DFT results

Crystal & Symmetry & System & Theory & Remark & Defect formation energy [eV] \\
\hline
Y3Sc4N7 & Immm & neutral Y vacancy (site 2 of 2), 28-atom cell, from the pure elements & PET-OMat-S (machine-learned potential) & - & 8.66 \\
Cd3HgZn4S8 & Pm & neutral Cd vacancy (site 1 of 3), 32-atom cell, from the pure elements & r2SCAN & - & 4.12 \\
trigonal PtNbHfS$_{6}$ & P3m1, No. 156 & neutral S-on-Hf antisite, 36-atom supercell, elemental reference states & rVV10 & - & 6.22 \\
tetragonal CuCsC$_{2}$ & P4$_{2}$/mmc, No. 131 & neutral Cu vacancy defect, 32-atom supercell, elemental reference states & PBEsol & - & 3.43 \\
monoclinic ordered Ga$_{1.5}$Al$_{0.5}$NAs & Cm, No. 8 & neutral interstitial Al, 32-atom supercell, elemental reference states & PBEsol & - & 0.62 \\
cubic ZnPtIrMg & F$\bar{4}$3m, No. 216 & neutral N interstitial defect, 32-atom supercell, elemental reference states & PET-OMAD-S (machine-learned potential) & - & 2.59 \\
cubic AgPt$_{7}$ & Fm$\bar{3}$m, No. 225 & neutral Pt-on-Ag antisite, 32-atom supercell, Ag-rich conditions & SevenNet-0 (machine-learned potential) & - & 0.06 \\
tetragonal Hf$_{3}$Si & I4/mmm, No. 139 & neutral Hf vacancy defect (site 2 of 2), 36-atom supercell, Hf-rich conditions & vdW-DF-C09 & doubtful: it includes the strain energy of another functional's geometry & 1.30 \\
Pb8SSe7 & Pmmm & neutral Pb vacancy (site 2 of 4), 32-atom cell, from the pure elements & r2SCAN & doubtful & 2.33 \\
CaAg2Si2 & I4/mmm & neutral O interstitial, 25-atom cell, from the pure elements & MACE-MPA-0 (machine-learned potential) & - & -3.12 \\
monoclinic Cu$_{2}$MgSiS$_{2}$Se$_{2}$ & C2, No. 5 & neutral interstitial Mg, 32-atom supercell, elemental reference states & TPSS & doubtful: it includes the strain energy of another functional's geometry & 0.85 \\
hexagonal VCaB$_{4}$ & P6/mmm, No. 191 & neutral Ca vacancy defect, 24-atom supercell, elemental reference states & PET-OMAD-S (machine-learned potential) & - & 1.97 \\
monoclinic OsRb$_{2}$O$_{2}$F$_{4}$ & C2/m, No. 12 & neutral Os vacancy defect, 36-atom supercell, elemental reference states & PBEsol & doubtful & 6.47 \\
Ba5Ca & P4/mmm & neutral Ba vacancy (next to 8 Ba), 24-atom cell, Ca-rich & PET-MAD-S 1.6 (machine-learned potential) & - & 0.93 \\
tetragonal SnAgAu$_{2}$ & P4/mmm, No. 123 & neutral Au-on-Ag antisite, 32-atom supercell, elemental reference states & PET-OMat-S (machine-learned potential) & - & 0.03 \\
PdCuIn4 & I422 & neutral Pd vacancy, 24-atom cell, from the pure elements & r2SCAN+SOC & - & 1.58 \\
monoclinic In$_{4}$CuCa & P2$_{1}$/m, No. 11 & neutral Cu vacancy defect, 24-atom supercell, elemental reference states & mBEEF & doubtful: it includes the strain energy of another functional's geometry & 0.32 \\
Nb$_{2}$CSSe & - & neutral S vacancy defect in a sheet, 35-atom supercell, elemental reference states & r2SCAN & - & 2.19 \\
monoclinic Pb$_{2}$YSbO$_{6}$ & C2/m, No. 12 & neutral Sb vacancy defect, 40-atom supercell, elemental reference states & r2SCAN+rVV10 & - & 11.11 \\
MgZn5S5Se & R3m & neutral S vacancy (site 4 of 5), 36-atom cell, from the pure elements & HSE06 & - & 4.12 \\
triclinic CuLi$_{6}$B$_{4}$O$_{10}$ & P1, No. 1 & neutral O vacancy defect (site 4 of 10), 42-atom supercell, elemental reference states & PBEsol & - & 4.55 \\
orthorhombic Cu$_{3}$Pd$_{4}$Pt & Pmma, No. 51 & neutral Cu-on-Pt antisite, 32-atom supercell, elemental reference states & r2SCAN+SOC & doubtful: it includes the strain energy of another functional's geometry & -0.03 \\
orthorhombic PbCdRb$_{2}$ & Cmcm, No. 63 & neutral Pb vacancy defect, 32-atom supercell, elemental reference states & r2SCAN & doubtful & 1.78 \\
tetragonal Ru$_{2}$CaBGe$_{2}$ & P4/mmm, No. 123 & neutral B vacancy defect, 24-atom supercell, elemental reference states & r2SCAN & - & -0.79 \\
orthorhombic Bi$_{2}$In$_{5}$Te & Fmm2, No. 42 & neutral Bi-on-Te antisite, 32-atom supercell, elemental reference states & PET-OMat-S (machine-learned potential) & - & 0.64 \\
hexagonal GeSi$_{5}$ & P$\bar{6}$m2, No. 187 & neutral Si-on-Ge antisite, 48-atom supercell, Si-rich conditions & WC & doubtful: it includes the strain energy of another functional's geometry & 0.12 \\
rhombohedral Sn$_{5}$Ni$_{5}$Zr$_{4}$Sc & R3m, No. 160 & neutral Zr vacancy defect (site 4 of 4), 45-atom supercell, elemental reference states & SOGGA11 & doubtful: it includes the strain energy of another functional's geometry & 4.54 \\
monoclinic ordered W$_{0.5}$Mo$_{0.5}$S$_{0.5}$Te$_{1.5}$ & Pm, No. 6 & neutral S vacancy defect (next to 2 Mo and 1 W), 24-atom supercell, elemental reference states & r2SCAN+rVV10 & - & 3.97 \\
In2Al3N5 & I-4m2 & neutral N vacancy (site 3 of 3), 50-atom cell, from the pure elements & PBEsol & - & 2.92 \\
monoclinic YBa$_{3}$Sb$_{3}$ & C2/c, No. 15 & neutral Sb vacancy defect (next to 2 Y), 28-atom supercell, elemental reference states & vdW-DF3-opt1 & doubtful: it includes the strain energy of another functional's geometry & 3.54 \\
tetragonal Al$_{3}$RhRu$_{2}$ & P4/mmm, No. 123 & neutral Al vacancy defect (next to 8 Ru), 24-atom supercell, elemental reference states & PBEsol & - & 4.75 \\
SrMgAgAl2 & Imm2 & neutral Sr vacancy, 25-atom cell, from the pure elements & PBEsol & - & 3.21 \\